DFT results

Task: estimate the PBEsol result for Li3O4V (space group I-42m).
Answer: density ρ 2.69 g cm⁻³